Compound & Method & Remark & Result \\
\hline
C2/c LaNbO$_{4}$(110) deposited on P3$_{2}$21 SiO$_{2}$(01$\bar{1}$1) & r²SCAN+rVV10 & - & shortest distance across the interface 1.58 Å \\
Hg$_{0.375}$Cd$_{0.625}$S$_{0.3125}$Se$_{0.6875}$–In$_{0.0625}$Al$_{0.9375}$P$_{0.125}$Sb$_{0.875}$ heterointerface grown on AlAs$_{0.0625}$Sb$_{0.9375}$(110) & HSE06 + spin-orbit coupling & this method failed a lab check: barrier for electrons & CBO (second layer − the first layer) 1.478 eV \\
β-(Al$_{x}$Ga$_{1-x}$)$_{2}$O$_{3}$ (x = 0.125)–β-(Al$_{x}$Ga$_{1-x}$)$_{2}$O$_{3}$ (x = 0.375) heterointerface grown on β-Al$_{0.5}$In$_{0.25}$Ga$_{1.25}$O$_{3}$($\bar{2}$01) & a dielectric-dependent hybrid + spin-orbit coupling & this method failed a lab check: barrier for holes & VBO (first layer − the second layer) 0.079 eV \\
Al$_{0.8125}$Ga$_{0.1875}$As$_{0.625}$P$_{0.375}$–Ge heterointerface grown on Ge(110) & HSE06 + spin-orbit coupling & this method failed a lab check: barrier for electrons & CBO (second layer − the first layer) -0.017 eV \\
P4/nmm LaOCl(001) deposited on P$\bar{6}$m2 WN(10$\bar{1}$0) & r²SCAN+rVV10 & this method missed its lab check & out-of-plane static dielectric constant of the film material (bulk value) 10.5; optical dielectric constant of the film's bulk crystal along the film normal 3.95 \\
I4/m Ta$_{4}$N$_{5}$(100) deposited on C2/m As$_{2}$Te$_{3}$(001) & r²SCAN+rVV10 & - & shortest distance across the interface 2.61 Å; interfacial dipole shift -0.61 eV \\
Nb$_{3}$Rh/CdZnTe$_{2}$(001) metal-semiconductor junction & DFT (r2SCAN) & - & interfacial energy σ 0.88 J/m^2 \\
Pm$\bar{3}$m SrMg(110) deposited on P2/c InNbO$_{4}$(110) & r²SCAN+rVV10 & this method failed a lab check: work of separation & interface separation energy 2.52 J/m^2 \\
AlAs–ZnSe heterointerface grown on GaAs(110) & HSE06 + spin-orbit coupling & this method failed a lab check: barrier for electrons & CBO (second layer − the first layer) -0.180 eV \\
crystalline Ti$_{3}$ZrN$_{4}$/a-HfO$_{2}$, interfacial oxygen 7 nm⁻² & DFT (r2SCAN) & a learned potential made the glass & work function Φ of the detached electrode 5.793 eV \\
P6$_{3}$/mmc InGaO$_{3}$(11$\bar{2}$0) deposited on Pm$\bar{3}$m ScF$_{3}$(110) & r²SCAN+rVV10 & - & interface separation energy 1.27 J/m^2; shortest distance across the interface 1.85 Å; interfacial dipole shift -2.95 eV \\
VSb$_{2}$/AlGaN$_{2}$(0001) metal-semiconductor junction & DFT (r2SCAN) & - & interfacial energy σ 1.54 J/m^2 \\